DFT results

- bcc platinum: DFT (r2SCAN) average Bader charge of Pt 0.00 e
- ordered Hg0.5Cd0.5Se (space group I-42d): r2SCAN+rVV10 Hg 5d orbital occupancy per atom 10, DOS-weighted average of E − E_VBM over occupied Hg 5d states -6.42 eV, Cd 4d orbital occupancy per atom 10, DOS-weighted average of E − E_VBM over occupied Cd 4d states -8.10 eV, Se 4p orbital occupancy per atom 5.1, DOS-weighted average of E − E_VBM over occupied Se 4p states -2.27 eV